{"compound": "pristine (100) surface of TiN", "system": "dicarbonyl(methylcyclopentadienyl)(nitrosyl)molybdenum adsorbed on a full inhibitor layer of butanethiol (bound by BuSH → C4H9S* + ½ H2; 5.6 per nm²), lateral cell area: 1.78 nm²", "method": "optB88-vdW//r2SCAN+rVV10", "remark": "not checked against measurements; the reference layer relaxed to a lower form", "E_ads of the molecule (negative = bound) [eV]": -0.59}
{"compound": "amorphous HfO2 with 6.7×10¹⁴ OH/cm²", "system": "dichlorodimethylsilane adsorbed, lateral cell area: 1.19 nm²", "method": "r2SCAN+rVV10", "remark": "includes a rearrangement of the surface; one patch of a glass that a learned potential made; the adsorbed molecule has a nearly broken bond", "supercell dipole moment change due to adsorption, positive when the positive end points to the vacuum [e Å]": -0.20, "ΔE_ZPE of adsorption [eV]": 0.05}
{"compound": "amorphous SiO2 with 4.1×10¹⁴ OH/cm²", "system": "reaction O-H* + Ir(MeCp)(chd) → O-Ir(chd)* + MeCpH (Ir(MeCp)(chd) = (1,3-cyclohexadiene)(methylcyclopentadienyl)iridium) at a full inhibitor layer of (dimethylamino)trimethylsilane (bound by SiMe3(NMe2) + H* → SiC3H9* + C2H7N; 2.8 per nm²), less one molecule per cell,, in-plane cell area 1.45 nm², pressure of the gas 10 Pa", "method": "transition-state theory on ωB97M-V//r2SCAN+rVV10", "remark": "not checked against measurements; one patch of a glass that a learned potential made; the slab has a lower form; with estimated vibrations", "log10 of the net rate per site in s⁻¹ at 150 °C, ignoring competing reactions": -18.0, "log10 of the net rate per site in s⁻¹ at 250 °C, ignoring competing reactions": -14.8, "log10 of the net rate per site in s⁻¹ at 350 °C, ignoring competing reactions": -12.5}
{"compound": "bare W(110) slab", "system": "reaction CoCp2 → C10H9Co* + H* (by C-H scission; CoCp2 = bis(cyclopentadienyl)cobalt), in-plane cell area 1.13 nm², pressure of the gas 10 Pa", "method": "transition-state theory on r2SCAN+rVV10", "remark": "this method missed its lab check on sticking probabilities; the adsorbed molecule has a nearly broken bond", "log10 of the net rate per site in s⁻¹ at 150 °C, ignoring competing reactions": 4.3, "log10 of the net rate per site in s⁻¹ at 250 °C, ignoring competing reactions": 4.2, "log10 of the net rate per site in s⁻¹ at 350 °C, ignoring competing reactions": 4.2, "log10 of the net rate per site in s⁻¹ at 450 °C, ignoring competing reactions": 4.2}